Formula	Symmetry	Case	Theory	Remark	Result
orthorhombic Y2IrNi3Ga4	No. 21	Ni-site Co (4-fold site), 1 in 9	DFT-PBEsol	-	substitution energy 0.41 eV
hexagonal Hf10In3Sb3	No. 189	In-site Ga, 1 in 6	DFT-HSE06	-	substitution energy -0.85 eV
rhombohedral Hf2WAl3	No. 166	Al-site Sn, 1 in 12	DFT (LDA)	-	DOS near E_F (about ±0.4 eV) 0.638 states/eV per atom
monoclinic InGa4AsSb4	No. 8	neutral As-on-Sb antisite (site 3 of 4), 30-atom cell, from the pure elements	DFT-r2SCAN	-	formation energy E_f -0.29 eV
ilmenite nickel titanium oxide (11-20) surface	-	7.5 Å film	DFT-PBEsol	not the ground state	surface formation energy 1.44 J/m2
platinum monosilicide	-	slab cut parallel to the (100) plane, about 8 Å thick	rev-vdW-DF2	-	DOS near E_F (about ±0.2 eV) 0.362 states/eV per atom
monoclinic Ir3Cu	No. 12	neutral C interstitial, 36-atom cell	DFT-r2SCAN	-	DOS near E_F (about ±0.4 eV) 0.799 states/eV per atom
orthorhombic CaZrO3	Pnma	Er substituting for Ca, 1 in 8	DFT-PBEsol	-	total magnetization of the cell 2.084 μB; largest local spin magnetic moment μ_spin 2.349 μB
hexagonal LaScCu4 (10-10) surface	No. 191	11.0 Å film	DFT-r2SCAN	-	average nearest-neighbour interatomic distance 2.587 Å; film thickness (nucleus to nucleus) 9.646 Å; closest atom–atom distance 2.394 Å
tetragonal Sc3Mo4 (100) surface	No. 139	6.3 Å film	HISS	-	computed bandgap energy 0.00 eV
HfPtAl	P-62c	Ni substituting for Pt (9-fold site), 1 in 12	HSEsol	-	DOS near E_F (about ±0.4 eV) 0.283 states/eV per atom
monoclinic Co2Ge3O8	No. 12	-	DFT-PBEsol	-	softest optical mode frequency at q = 0 (negative if unstable) 147.0 cm-1
YInO3	P63cm	Ti substituting for In, 1 in 6	DFT-PBEsol	-	substitution energy -3.43 eV
CaInGaF6	P312	-	DFT-PBEsol	-	bulk modulus K 33 GPa
magnesium carbodiimide	-	slab cut parallel to the (11-20) plane, about 8 Å thick, with Ba for the outermost Mg	DFT-HSE06	-	computed direct gap E_g,dir 2.782 eV
Mg2CuAl	-	slab cut parallel to the (0001) plane, about 13 Å thick (on the ordered crystal's own axes), with Cd for the outermost Mg	DFT (LDA)	doubtful: the cell isn't fully relaxed	computed bandgap energy 0.00 eV
zinc dibromide	-	neutral Br vacancy in a sheet, 36-atom cell, Zn-rich	DFT (LDA)	doubtful: it includes the strain energy of another functional's geometry	formation energy E_f 2.62 eV
Ti5In2Sb	I4/mmm	(100) surface, 6.2 Å film	HSE12s	-	DOS near E_F (about ±0.2 eV) 0.872 states/eV per atom
orthorhombic Sn2Si3C4Ge	No. 44	-	SevenNet-0 (machine-learned potential)	-	ΔE_f 0.25 eV/atom
trigonal Ta3MoC2	No. 156	neutral Ta vacancy (site 1 of 3), 24-atom cell, from the pure elements	DFT-r2SCAN	-	formation energy E_f 4.91 eV
monoclinic palladium(II) sulfate	No. 15	-	DFT-HSE06	-	computed largest energy gap near the Fermi level 3.244 eV; computed highest occupied to lowest unoccupied eigenvalue gap 3.244 eV
tetragonal Au2In3Sb	No. 115	In-site Pb (site 3 of 3), 8.33% Pb	DFT-PBEsol	-	DOS near E_F (about ±0.4 eV) 0.369 states/eV per atom
rhombohedral YMg15C16N32	No. 166	-	OFR2	doubtful	largest local spin magnetic moment μ_spin 0.063 μB
zinc blende indium(III) phosphide	No. 216	neutral P vacancy, 32-atom cell	r2SCAN+D3(BJ)	doubtful	total magnetization of the cell 0.294 μB; largest local spin magnetic moment μ_spin 0.013 μB